Computed values

At the HSE12s+SOC level, a nanosheet of ReSeTe shows an ionization potential of 5.2 eV.

According to PET-OMat-S (machine-learned potential), Zr4SiC2P (space group P-6m2) has an elastic constant C44 of 118.9 GPa, a Poisson's ratio (Hill average) of 0.248, a longitudinal speed of sound in a polycrystal of 6.972 km/s, a transverse speed of sound in a polycrystal of 4.037 km/s and an elastic Debye temperature of 528.9 K.

At the r2SCAN level, monoclinic Be2Ge2PSb3 (space group #5) shows a bulk modulus of 65 GPa.

According to LDA, rhombohedral TiHf2Te6 (space group #148) has a density of states within about 0.2 eV of the Fermi level of 0.453 states/eV per atom.

According to vdW-DF3-opt2, the (111) face of cubic Rh3W (space group #221) (film thickness 11.0 Å) has a work function of 5.4 eV.

According to PBEsol, tetragonal Cu2Ag5 (space group #139) has a formation energy of 0.0 eV per atom.

According to HSE06, the (110) surface of Rh5Pt3 (space group P4/mmm) (7.7 Å film) (remark: doubtful) has a density of states within about 0.2 eV of the Fermi level of 0.967 states/eV per atom.

At the r2SCAN level, tetragonal AlZn3 (space group #123) shows a lattice constant a of 2.757 Å, a lattice constant c of 7.806 Å, a density of 6.245 g/cm³, a mean distance to the nearest neighbour of 2.734 Å and a shortest distance between two atoms of 2.727 Å.

At the PBEsol level, MoIr3Al2 (space group P4/mmm) shows a formation energy of -0.7 eV per atom.

At the HSE06 level, orthorhombic ordered Sr0.5Ca1.5Ge (space group #26) shows a formation energy of -0.6 eV per atom.

According to r2SCAN, Li at the Ga position (10-fold site) in tetragonal Ga6Zn2Ba (space group #123) (sublattice concentration 1/24) has a substitution energy of -0.9 eV.

At the optB86b-vdW level, MgNb3O8 (space group Cm) shows a density of states within about 0.4 eV of the Fermi level of 0.242 states/eV per atom.

According to PBEsol, tetragonal Ir2ThGe2 (space group #129) has a calculated band gap of 0.0 eV.

According to r2SCAN+rVV10+SOC, monoclinic Pb2MgI6 (space group #12) (remark: doubtful: it includes the strain energy of another functional's geometry) has a formation energy of -1.1 eV per atom.

According to r2SCAN, the (110) face of tetragonal LaMg5Sr4 (space group #123) (film thickness 11.5 Å) has a mean distance to the nearest neighbour of 3.438 Å, a distance between the film's outermost nuclei of 9.223 Å and a shortest distance between two atoms of 3.278 Å.

At the HISS+SOC level, 2H-BaNiO3 (space group P63/mmc) shows a bulk modulus of 105 GPa.

According to LDA, a neutral Ca vacancy in orthorhombic ZnCaBaSe3 (space group #63) (vs. pure elements, 36 atoms/cell) (remark: doubtful: it includes the strain energy of another functional's geometry) has a formation energy of 7.1 eV.

At the PBEsol+D3 level, a nanosheet of triclinic HgHI (space group #1) (2L) shows an electron affinity of 4.3 eV.

At the PET-OMat-S (machine-learned potential) level, tetragonal CrV7 (space group #139) shows a volume of 13 Å³ per atom.

At the r2SCAN level, tetragonal CoCrNb2 (space group #123) (remark: doubtful: a missing or small moment may come from starting with too little spin, or none) shows a volume of 14 Å³ per atom.

According to r2SCAN, the (010) surface of CsInBr3 (space group P-1) (22.5 Å film) has a calculated smallest direct gap of 3.173 eV.

At the PBEsol level, a (010) film of Fe2P2O7 (about 12 Å thick) shows a net magnetic moment of 0.7 μB per atom.

According to PBEsol, cubic Co4V4SiGe3 (space group #215) has a shear modulus (Hill average) of 99.26 GPa, a Young's modulus (Hill average) of 255.4 GPa, a highest zone-centre vibration of the computed cell of 384.3 cm⁻¹, an energy of mixing from VCoSi and VCoGe in the F-43m structure of 0.335 meV/atom, a Poisson's ratio (Hill average) of 0.286 and a longitudinal speed of sound in a polycrystal of 6.821 km/s.

According to rev-vdW-DF2, monoclinic Bi2Se2S (space group #12) has a volume of 28 Å³ per atom.

According to M08-HX, Cl at the O position in orthorhombic VOF2 (space group #34) (sublattice concentration 1/8) has a calculated widest gap near the Fermi level of 6.663 eV, a calculated gap between filled and empty levels of 6.663 eV, a net spin moment of the cell of 9 μB and a largest spin moment on one atom of 1.830 μB.

At the WC level, the (11-20) face of trigonal CdPb2SeTe2 (space group #156) (film thickness 6.6 Å) (remark: doubtful: it includes the strain energy of another functional's geometry) shows a surface energy of 0.4 J/m².

At the OFR2 level, rhombohedral BiInO2 (space group #166) shows a density of states within about 0.2 eV of the Fermi level of 0.146 states/eV per atom.

According to PBEsol, a neutral Mn vacancy in a sheet of MnMg2I6 (supercell size: 36 atoms) has a work function of 5.9 eV.

According to r2SCAN+D3(BJ), Ag2BrCl3 (space group Pm) has a volume of 25 Å³ per atom.

At the r2SCAN+rVV10 level, Ge at the P position in triclinic MnLiPO5 (space group #2) (sublattice concentration 1/4) shows a calculated gap between filled and empty levels of 0.294 eV.

At the PBEsol level, a neutral Au vacancy (next to 11 Au and 1 Ti) in tetragonal Au8Ti (space group #139) (supercell size: 27 atoms) shows a density of states within about 0.4 eV of the Fermi level of 0.695 states/eV per atom.

At the optB86b-vdW level, a neutral Bi vacancy in cubic BiPdTi6 (space group #200) (supercell size: 32 atoms) shows a density of states within about 0.4 eV of the Fermi level of 1.323 states/eV per atom.